First-principles data

Crystal  Space group  System  Theory  Remark  Result
clean TiN(100) slab  -  surface Ti atom (bonded to 5 N, and to N of the adsorbate; 0.1 Å below the adsorbate-free surface's top heavy atom; one of 2 alike) beside intact adsorbed SiMe2(NMe2)2, coverage 0.86 per nm²  r2SCAN on r2SCAN+rVV10 geometries  the hole is probably overscreened in this small cell  net Bader charge of the core-ionized titanium atom, core-hole charge included 1.47 e
one Ti atom on free-standing monolayer h-BN with a 21.8° tilt boundary of pentagons and heptagons, with N-N bonds  -  where it lands from above  r2SCAN+rVV10  -  Bader charge on the Ti atom 0.38 e; Hirshfeld spin moment of Ti 3.22 μB; total magnetic moment 4 μB; closest Ti–N distance 2.46 angstrom; closest Ti–B distance 2.50 angstrom
one Ti atom on free-standing single-layer 1H-MoS2 with 2 S vacancies at nearest separation across the two faces, at +2% (tensile) biaxial strain  -  where it lands  r2SCAN+rVV10  -  Bader charge on the Ti atom 1.16 e; Hirshfeld spin moment of Ti 0.00 μB; total magnetic moment 0 μB; closest Ti–Mo distance 2.55 angstrom
amorphous ZrO2 between TiN(001) electrodes with 5.2 more O per nm²  -  Ti atom (bonded to 2 O at 1.86 to 2.00 Å and 5 N at 2.10 to 2.42 Å; bonded to the added O; in the electrode's outer plane) at interstitial O (1.9 Å into the amorphous ZrO2 from the electrode's outer plane) in a stack  r²SCAN  one small model of the interface; includes a wider rearrangement of the stack  Bader partial charge q of titanium (ground state) 2.11 e
TaSi2  P6222, hexagonal  Ti_Si  r²SCAN  -  Bader charge on Ti 1.17 e; μ(Ti) 0.0 μB; relaxation volume ΔV_rel 6.0 Å3; nearest Ti–Si separation 2.61 angstrom; nearest Ti–Ta separation 2.68 angstrom
single Ti atom on freestanding 1H-WS2 monolayer with two adjacent S vacancies in the top S layer  -  where it lands from above  r2SCAN+rVV10  -  Bader charge on the Ti atom 1.16 e; Hirshfeld spin moment of Ti 0.00 μB; total magnetic moment 0 μB; closest Ti–W distance 2.57 angstrom; closest Ti–S distance 2.73 angstrom
monoclinic HfO2(001) between Ti3AlC(001) electrodes  -  Ti atom (bonded to 2 C at 2.09 to 2.10 Å and 4 Al at 2.78 to 2.99 Å; 4.1 Å into the electrode from the electrode's outer plane) in a stack  r²SCAN  one small model of the interface; the stack's own moments are left out  Bader partial charge q of titanium (ground state) 1.23 e
Al3Sc  Pm-3m, cubic  Al-site Ti at the (111) superlattice intrinsic stacking fault, with a shift of 1/3[-1-12]  r²SCAN  -  Bader charge of Ti at the site nearest the fault plane 0.65 e; distance between titanium and its closest atom, for Ti on the site nearest the fault plane 2.817 angstrom; Bader charge of Ti far from the fault 0.70 e; Ti nearest-neighbour distance far from the fault plane 2.856 angstrom; relaxation volume far from the fault 5.8 Å3
pristine copper (111) substrate  -  Ti atom (in C6H18N3Ti; bonded to 3 N, and to 3 Cu of the surface) of the adsorbed product of the step Ti(NMe2)4 → Ti(NMe2)3* + NMe2*, coverage 1.14 per nm²  r2SCAN on r2SCAN+rVV10 geometries  the product may have lower forms  ground-state partial charge on Ti from Bader analysis 1.88 e; net Bader charge of the core-ionized titanium atom, core-hole charge included 1.50 e; increase in the adsorbate's Bader electron population with the core hole (an overestimate of the charge transfer) 1.05
bare C54-TiSi2(001)  -  surface Ti atom (bonded to H and 8 Si, and to C and In of the adsorbate; level with the adsorbate-free surface's top heavy atom) beside reacted InMe3 (split into C2H6In (on Si and Ti) and CH3 (on Si)), coverage 0.64 per nm²  r2SCAN on r2SCAN+rVV10 geometries  the thin slab distorts; the surface is metastable, as it has a lower form; other products may be lower  ground-state partial charge on Ti from Bader analysis 1.30 e; net Bader charge of the core-ionized titanium atom, core-hole charge included 0.90 e
single Ti adatom on a free-standing pristine 1T-PtS2 monolayer  -  where it lands  r2SCAN+rVV10  -  Bader charge on the Ti atom 1.71 e; Hirshfeld spin moment of Ti 0.00 μB; total magnetic moment 0 μB; closest Ti–S distance 2.32 angstrom; closest Ti–Pt distance 2.59 angstrom
single Ti adatom on a free-standing pristine 1T-HfS2 monolayer  -  where it lands  r2SCAN+rVV10  -  Bader charge on the Ti atom 1.35 e; Hirshfeld spin moment of Ti 1.40 μB; total magnetic moment 2 μB; closest Ti–S distance 2.33 angstrom; closest Ti–Hf distance 3.13 angstrom
single Ti atom on suspended single-layer 1H-MoSe2 with one V_Se in the top face  -  where it lands from below  r2SCAN+rVV10  -  Bader charge on the Ti atom 1.23 e; Hirshfeld spin moment of Ti 1.88 μB; total magnetic moment 4 μB; closest Ti–Se distance 2.50 angstrom; closest Ti–Mo distance 3.09 angstrom
amorphous Al2O3 surface at a coverage of 7.2 F atoms per nm²  -  Ti atom (bonded to 4 Cl, and to O of the surface) of intact adsorbed TiCl4, coverage 0.90 per nm²  r2SCAN on r2SCAN+rVV10 geometries  one small patch, and a learned potential made the glass; the surface is metastable, as it has a lower form; partly dissociated, with a bond stretched by over 18%; a bond of the surface opens; less sure, as electrons probably drifted into a level that the hole pulls down  net Bader charge of the core-ionized titanium atom, core-hole charge included 1.84 e; increase in the adsorbate's Bader electron population with the core hole (an overestimate of the charge transfer) 0.42
SiC  P63mc, hexagonal  substitutional Ti on the Si site at the (4,2) single Shockley stacking fault on the (0001) plane, 6H polytype, Zhdanov numbers counted towards the Si face, charge 0  r²SCAN  -  Bader charge of Ti at the site nearest the fault plane 1.82 e; distance between titanium and its closest atom, for Ti on the site nearest the fault plane 1.998 angstrom; Bader charge of Ti far from the fault 1.83 e; Ti nearest-neighbour distance far from the fault plane 2 angstrom; relaxation volume far from the fault 5.3 Å3
tetragonal SrTiO3  -  W_Ti, charge +2, atom: Ti with 6 O at 1.93 to 1.98 Å, 5.5 Å from the defect  r²SCAN  -  ground-state q_Bader(Ti) 2.30 e; change in Ti Bader charge relative to the perfect crystal 0.01 e